DFT results

* BAl2N3 (No. 36): PET-OMAD-S (machine-learned potential) elastic-constant Debye temperature TD 1061 K
* L10 TaIr: HSE12s elastic-constant Debye temperature TD 330.5 K
* In3BAs3Sb (No. 6): PET-MAD-S 1.6 (machine-learned potential) elastic-constant Debye temperature TD 237.8 K
* YSc2AlInN5 (No. 8): PET-OMAD-S+D3(BJ) (machine-learned potential) elastic-constant Debye temperature TD 685.9 K
* MgHfZn (No. 107): DFT-PBEsol elastic-constant Debye temperature TD 295.3 K
* Hf4NbVC6 (C2/m): DFT-PBEsol elastic-constant Debye temperature TD 614.2 K
* La2InGa (No. 123): DFT-HSE06 elastic-constant Debye temperature TD 222.1 K
* BeMg4SSe4 (R3m): DFT-HSE06 elastic-constant Debye temperature TD 290.1 K
* Li2GaBSe4 (No. 82): DFT-PBEsol elastic-constant Debye temperature TD 273.7 K
* In3Ga3PAs5 (No. 25): PET-OMAD-S (machine-learned potential) elastic-constant Debye temperature TD 268.0 K
* Ba3SrCa2F6 (No. 12): SG4 elastic-constant Debye temperature TD 242.4 K
* ZnHg2TeSSe (No. 4): DFT-r2SCAN elastic-constant Debye temperature TD 176.7 K